Simulation summary

K2FeO6I [Fm-3m], neutral Fe-on-I antisite, cell size N_atoms = 40 / DFT-r2SCAN (remark: not the ground state) / total magnetization of the cell: 25 μ_B / largest atomic spin magnetic moment: 4.051 μ_B
Mn3Fe2Co, film with its surfaces parallel to the (010) planes, ca. 8 Å thick, in the ordered crystal's own setting, outermost Mn sites occupied by Ni / DFT-r2SCAN / calculated energy band gap: 0.00 eV
InB2P2As [P3m1], substitutional Se on the As site, substitution level 1/4 / DFT-PBEsol / density of electronic states g(E) within roughly 0.4 eV on either side of the Fermi level: 0.256 states/eV per atom
LaHS2 [P21/m] / HSEsol (remark: doubtful) / hole conductivity effective mass (directional harmonic mean): 0.650 m0
ordered In0.4Al0.6P0.8Sb0.2(11-20) surface [R3m], 4.1 Å thick film / DFT-HSE06 / γ_surf: 0.55 J m⁻²
Ag6ZnGa5 [C2/m], neutral Ag-on-Ga antisite (next to 6 Ag and 6 Ga), cell size N_atoms = 36 / DFT-r2SCAN / mean radial displacement of the defect's first coordination shell (positive outward): -0.008 Å / maximum change in position of a host atom: 0.145 Å
ScSe2 [P-1] / HISS+SOC / calculated energy band gap: 2.05 eV
Co3NiSi8 [P4/mmm], Al substituting for Co (site 1 of 2), 1 in 12 / r2SCAN+rVV10 / density of electronic states g(E) within roughly 0.4 eV on either side of the Fermi level: 0.202 states/eV per atom
Pd8In, (110) film, about 12 Å thick ({100} on the underlying cubic axes), with Pt for the outermost Pd / SCAN+rVV10 / work function Φ: 5.85 eV
TaAsO5(100) surface [P4/n], 13.3 Å thick film / DFT-HSE06 / γ_surf: 1.18 J m⁻²
Nb5CrRuPd [Pmm2] / PET-OMat-S (machine-learned potential) / Voigt–Reuss–Hill shear modulus: 85.49 GPa / aggregate Young's modulus Y (VRH): 223.8 GPa / highest phonon frequency at q = 0 for the cell used in the calculation: 309.3 cm^-1 / mixing energy relative to Cr6RuPd and Nb6RuPd in the Pm-3 structure: 45.16 meV per atom / ν (Hill average): 0.309 / v_L (polycrystal): 5.847 km s⁻¹
RbCa2Cl5(100) surface [Immm], 6.3 Å thick film / DFT-r2SCAN / γ_surf: 0.35 J m⁻²
IrRhPd [P-3m1], (10-10) surface, 4.7 Å film / DFT-HSE06 (remark: doubtful: it includes the strain energy of another functional's geometry) / γ_surf: 2.29 J m⁻²
Mg6AuGa, film with its surfaces parallel to the (100) planes, film thickness ca. 7 Å, Miller indices {110} in the underlying tetragonal lattice, Li substitution at the outermost Mg positions / DFT-r2SCAN / density of electronic states g(E) within roughly 0.2 eV on either side of the Fermi level: 0.457 states/eV per atom
Sr4In2Ga, (10-11) film, about 14 Å thick (on the ordered crystal's own axes) / DFT-PBEsol / calculated energy band gap: 0.00 eV
ScZr3O [Pm-3m] / DFT-r2SCAN / ν (Hill average): 0.276 / v_L (polycrystal): 5.885 km s⁻¹ / S-wave velocity of the polycrystalline material: 3.275 km s⁻¹ / Debye temperature Θ_D from the average sound velocity: 407.8 K